DFT results

compound & space group & system & functional & ionization potential (IP) [eV] \\
\hline
dicalcium manganate & Pbam, No. 55 & (010) facet, slab thickness = 9.2 Å & PBEsol & 4.04 \\